- GaSe, sheet, +0.5% uniaxial strain along a shortest lattice vector: HSE06@PBE calculated smallest direct gap 2.635 eV
- trigonal BeCdNCl [P3m1, no. 156], under 5 GPa pressure: hybrid DFT (HSE06) calculated smallest direct gap 1.563 eV
- trigonal SnZrSSe3 [P3m1, no. 156], constrained to the SnGeSSe3 lattice: PBE0 calculated smallest direct gap 2.139 eV
- rhombohedral ordered In1.5Al0.5O3 [R3, no. 146], biaxial ε_∥ = +1.5%, (11-20) plane: HSE06@PBE calculated smallest direct gap 3.255 eV